Simulation summary

compound; symmetry; method; remark; calculated band gap [eV]
orthorhombic MgRuGe; Pnma; HSE06; -; 0.00
monoclinic C7H8ClNO; P21/c; HSE06; -; 3.46
Li4FePtO6; C2; HSE06; -; 0.34
orthorhombic BaY2Se4; Cmcm; HSE06; -; 1.76
Y2Cu2Ge3; Cmcm; r2SCAN; -; 0.00
orthorhombic CdCoSnO4; Imma; HSE06; -; 1.85
triclinic KSnO2; P-1; HSE06; -; 3.61
rhombohedral Li3Pm3ZrSe8; R-3m; r2SCAN+rVV10; 4f levels left out; 1.34
Tl3TmSc2Se6; C2/m; HSE06; 4f levels left out; 1.20
monoclinic Fr2PuO2Cl4; C2/m; HSE06; -; 2.78
Co2O3F; Cmcm; r2SCAN+U; -; 0.00
trigonal AgBiMnCl6; P-31c; HSE06; -; 4.03
monoclinic Na3Sc2SbS6; C2/m; HSE06; -; 2.57
trigonal AcFeN2; P3121; HSE06; -; 2.36
cubic Ba2InTaO6; Fm-3m; HSE06; -; 5.91
trigonal RbNaSeO3; P-3m1; HSE06; -; 5.58
Ga2Al4O8(O2); Pnnm; HSE06; -; 5.66
hexagonal SmCrGe3; P63/mmc; r2SCAN; 4f levels left out; 0.00
monoclinic Na4Mn3CrS8; C2/m; HSE06; -; 0.09
tetragonal Ag2MgGeS4; I-4; HSE06; -; 2.43
orthorhombic C6H5AgN2O2S; P212121; HSE06; -; 3.40
rhombohedral Rb3K3MnBr8; R-3m; HSE06; -; 4.57
rhombohedral BaNiIrGa; R3m; r2SCAN; -; 0.00
monoclinic SnN2I2; C2/m; HSE06; -; 2.71
tetragonal GaRh2O6; P42/mnm; HSE06; -; 0.00
monoclinic PaHI6; C2/m; HSE06; -; 2.17
tetragonal YScAl2; P4/mmm; r2SCAN; -; 0.00
orthorhombic KNaSnF6; Pna21; HSE06; -; 7.88
cubic Ra2ScNpO6; Fm-3m; HSE06; -; 2.98
triclinic C13H10O3S4; P-1; HSE06; -; 1.25
LaFeRhP2; I-4m2; r2SCAN; -; 0.00
tetragonal ZnFeSnO4; P4122; HSE06; -; 1.35